First-principles data

Within HSE06, PbCd3S4 [No. 6] is found to have a calculated widest gap near the Fermi level of 1.667 eV and a calculated gap between filled and empty levels of 1.667 eV.

A neutral vacant Ga site (site 3 of 3) in Ga3Al3NAs5 [No. 6] (24-atom cell, from the pure elements) was studied in PBEsol, where its defect formation energy equals 2.98 eV.

Within PBEsol, a (010) slab of Ag2Al [No. 8] (4.4 Å film) is found to have a surface energy of 1.26 J/m2.

A (010) slab of BaAgBiSe3 [No. 11] (4.3 Å film) was studied in PBEsol, where its electron affinity equals 3.21 eV.